Simulation summary

Sc2BiO (space group P4/nmm) | r2SCAN | electrons per atom (filled shells, O 2p) 5.0 | band centre from the Fermi level (filled shells, O 2p) -6.72 eV
TlSO2Cl (space group P2_1) | r2SCAN+rVV10 | electrons per atom (filled shells, Cl 3p) 5.4 | band centre from the valence band top (filled shells, Cl 3p) -1.54 eV | electrons per atom (filled shells, O 2p) 4.7 | band centre from the valence band top (filled shells, O 2p) -3.80 eV